DFT results

SiHBr3 adsorbed on Si-terminated NbSi2(10-12) by RPBE//rev-vdW-DF2 (remark: the same calculation in rev-vdW-DF2 missed its lab check; some starts fell apart, so it may be short-lived) => adsorption energy (negative if bound) 0.35 eV, formation energy (against HBr(g), SiH4(g) and H2(g)) -1.71 eV
CH4 adsorbed on Si(100)-(2×1), with one H on each dimer atom, coverage 0.85 per nm², intact by rev-vdW-DF2//r²SCAN+rVV10 (remark: not checked against measurements) => adsorption energy (negative if bound) -0.12 eV
GeH4 adsorbed on bare monoclinic HfO2(-111), coverage 0.76 per nm², intact by ωB97M-V//r²SCAN+rVV10 (remark: not checked against measurements) => adsorption energy (negative if bound) -0.50 eV
HCl adsorbed on W(110) by RPBE//rev-vdW-DF2 (remark: the same calculation in rev-vdW-DF2 missed its lab check) => adsorption energy (negative if bound) 0.07 eV